First-principles data

* BeCdGe2P4 (space group I-4): MS2 (remark: doubtful: it includes the strain energy of another functional's geometry) enthalpy of mixing ΔH_mix from the I-42d end members CdGeP2 and BeGeP2 43.76 meV/atom